DFT results

With r2SCAN, we obtain for CrCoAs2 (Pmn21) a Bader partial charge averaged over Cr sites of 0.96 e, a Bader partial charge averaged over Co sites of 0.25 e and a Bader partial charge averaged over As sites of -0.61 e. With r2SCAN+rVV10, we obtain for In4Sb3P (Pmm2) a Bader partial charge averaged over In sites of 0.64 e, a Bader partial charge averaged over Sb sites of -0.54 e and a Bader partial charge averaged over P sites of -0.92 e. Calculations on Ir3FeZr2 (R-3m) with r2SCAN yield a Bader partial charge averaged over Zr sites of 1.69 e, a Bader partial charge averaged over Fe sites of 0.42 e and a Bader partial charge averaged over Ir sites of -1.27 e. With r2SCAN, we obtain for Ga2Ag5Sr (Immm) a Bader partial charge averaged over Sr sites of 1.40 e, a Bader partial charge averaged over Ag sites of -0.29 e and a Bader partial charge averaged over Ga sites of 0.01 e. Calculations on NiCo2Si2 (P4/mbm) with r2SCAN yield a Bader partial charge averaged over Co sites of -0.55 e, a Bader partial charge averaged over Ni sites of 0.01 e and a Bader partial charge averaged over Si sites of 0.55 e. With r2SCAN+rVV10, we obtain for Ni3PtSe8 (R-3m) a Bader partial charge averaged over Ni sites of 0.51 e, a Bader partial charge averaged over Pt sites of 0.17 e and a Bader partial charge averaged over Se sites of -0.21 e. Calculations on La2GeRuO8 (C2) with r2SCAN yield a Bader partial charge averaged over La sites of 2.24 e, a Bader partial charge averaged over Ge sites of 2.44 e, a Bader partial charge averaged over Ru sites of 2.23 e and a Bader partial charge averaged over O sites of -1.15 e. Calculations on MgNiMnO9P2 (Pnma) with r2SCAN+U yield a Bader partial charge averaged over Mg sites of 1.80 e, a Bader partial charge averaged over Ni sites of 1.42 e, a Bader partial charge averaged over Mn sites of 2.05 e, a Bader partial charge averaged over P sites of 3.88 e and a Bader partial charge averaged over O sites of -1.45 e. Calculations on C12H11FO4S (P-1) with r2SCAN+rVV10 yield a Bader partial charge averaged over C sites of 0.26 e, a Bader partial charge averaged over H sites of 0.10 e, a Bader partial charge averaged over O sites of -1.22 e, a Bader partial charge averaged over S sites of 1.37 e and a Bader partial charge averaged over F sites of -0.69 e. Calculations on LiY5Mo2O12 (Cm) with r2SCAN+U yield a Bader partial charge averaged over Li sites of 0.88 e, a Bader partial charge averaged over Y sites of 2.24 e, a Bader partial charge averaged over Mo sites of 2.26 e and a Bader partial charge averaged over O sites of -1.38 e. With r2SCAN+rVV10, we obtain for CoAl2Se4 (R-3m) a Bader partial charge averaged over Co sites of 0.89 e, a Bader partial charge averaged over Al sites of 2.19 e and a Bader partial charge averaged over Se sites of -1.32 e. With r2SCAN, we obtain for HfPd (Cmcm) a Bader partial charge averaged over Hf sites of 1.66 e and a Bader partial charge averaged over Pd sites of -1.66 e. Calculations on PmTlGeS4 (P21/m) with r2SCAN+rVV10 yield a Bader partial charge averaged over Tl sites of 0.70 e, a Bader partial charge averaged over Pm sites of 1.98 e, a Bader partial charge averaged over Ge sites of 1.39 e and a Bader partial charge averaged over S sites of -1.02 e. With r2SCAN, we obtain for ZnCo5Mn4 (P4/mmm) a Bader partial charge averaged over Mn sites of 0.49 e, a Bader partial charge averaged over Co sites of -0.40 e and a Bader partial charge averaged over Zn sites of 0.08 e. With r2SCAN+U+rVV10, we obtain for CuPdF5 (P1) a Bader partial charge averaged over Cu sites of 1.45 e, a Bader partial charge averaged over Pd sites of 1.63 e and a Bader partial charge averaged over F sites of -0.62 e. Calculations on N4H18Te2O10F6S2 (P1) with r2SCAN+rVV10 yield a Bader partial charge averaged over N sites of -1.18 e, a Bader partial charge averaged over H sites of 0.53 e, a Bader partial charge averaged over Te sites of 2.64 e, a Bader partial charge averaged over S sites of 4.06 e, a Bader partial charge averaged over O sites of -1.38 e and a Bader partial charge averaged over F sites of -0.73 e.